DFT results

formula, symmetry, functional, remark, direct-transition absorption onset at α = 1 × 10⁴ cm⁻¹ [eV], calculated optical absorption onset relative to Eg [eV], direct-transition absorption onset at α = 10 × 10⁴ cm⁻¹ [eV], direct optical absorption coefficient α at λ = 589 nm [per μm], photovoltaic efficiency limit of a 0.5 μm film from direct optical transitions [%]
Ca2PaRb3S6, C2/m, r2SCAN+rVV10 shifted to the HSE06 gap, -, 3.57, 0.04, 3.86, 0.00, 0.7
Rb2SSe3Y2, P3m1, r2SCAN+rVV10 shifted to the HSE06 gap, -, 3.61, 0.85, 3.74, 0.00, 0.6
tantala (Ta2O5), Pmma, r2SCAN shifted to the HSE06 gap, -, 4.32, 0.82, 4.67, 0.00, 0.0
Cs3Sr2Br5Cl2, I4/mmm, r2SCAN+rVV10 shifted to the HSE06 gap, -, 5.78, 0.24, 6.73, 0.00, 0.0
Cl6K2NaSm, P21/c, r2SCAN+rVV10 shifted to the HSE06 gap, 4f levels left out, 6.73, 0.05, 6.81, 0.00, 0.0
C16H12ClNO3, P-1, r2SCAN+rVV10 shifted to the HSE06 gap, -, 3.48, 0.07, 4.28, 0.00, 0.8
MnSb2F12, P-1, r2SCAN+U+rVV10 shifted to the HSE06 gap, -, 5.24, 0.61, 5.76, 0.00, 0.0
GaInO6Zn3, R3m, r2SCAN shifted to the HSE06 gap, -, 2.86, 0.06, 4.33, 0.00, 5.8
C12H10CdCl2N2O6, P21/c, r2SCAN+rVV10 shifted to the HSE06 gap, -, 5.01, 0.41, 5.07, 0.00, 0.0
ErK3O12S3, Pc, r2SCAN shifted to the HSE06 gap, 4f levels left out, 7.93, 0.65, 8.43, 0.00, 0.0
O13Re2Sb4, P-1, r2SCAN+rVV10 shifted to the HSE06 gap, -, 3.77, 0.09, 4.14, 0.00, 0.3
F6LaMo, C2/m, r2SCAN+U shifted to the HSE06 gap, -, 4.77, 0.49, 7.84, 0.00, 0.0
C12H18MnO14S2, P-1, r2SCAN+U+rVV10 shifted to the HSE06 gap, -, 4.18, 1.16, 4.45, 0.00, 0.7
BaO5PbSr2, Immm, r2SCAN shifted to the HSE06 gap, -, 3.46, 0.41, 4.22, 0.00, 1.3
CsLiMnSe2, I-4m2, r2SCAN+rVV10 shifted to the HSE06 gap, -, 3.63, 0.41, 3.87, 0.00, 0.7
F9Ga2In, P321, r2SCAN shifted to the HSE06 gap, -, 7.24, 0.33, 7.72, 0.00, 0.0
LaBiO2S, P21/m, r2SCAN shifted to the HSE06 gap+SOC, -, 3.32, 0.29, 3.45, 0.00, 1.9
CrLa2O6, C2/c, r2SCAN shifted to the HSE06 gap, -, 3.36, 0.06, 3.69, 0.00, 1.9
BaCa2S3, P-3m1, r2SCAN+rVV10 shifted to the HSE06 gap, -, 3.61, 0.61, 3.79, 0.00, 0.7
C14H13N5OZn, P-1, r2SCAN+rVV10 shifted to the HSE06 gap, -, 3.41, 0.01, 3.67, 0.00, 1.6
C14H10CoN6O4, Cc, r2SCAN+rVV10 shifted to the HSE06 gap, -, 4.10, 0.01, 5.48, 0.00, 0.0
C14H11N5, P-1, r2SCAN+rVV10 shifted to the HSE06 gap, -, 3.75, 0.06, 3.75, 0.00, 0.4
Na4SrCl6, Cmcm, r2SCAN shifted to the HSE06 gap, -, 6.58, 0.09, 7.23, 0.00, 0.0
Na2LiTlCl4, Cmcm, r2SCAN+rVV10 shifted to the HSE06 gap, -, 5.60, 0.35, 5.65, 0.00, 0.0